First-principles data

With r2SCAN+rVV10, we obtain for a vacuum-separated ZrO₂ (1̄01) slab containing 8 cation layers and constructed from the monoclinic structure (space group P21/c) (with 1 H2O taken up on each face per 35 Å² cell) (remark: not checked against measurements) a surface stress f along the 5.23 Å cell axis (f > 0 for tension) of 0.66 N/m, a τ⊥ (surface stress normal to the 5.23 Å cell edge, tension positive) of 2.03 N/m and an abs. shear surface stress (along the 5.23 Å cell axis) of 0.01 N/m.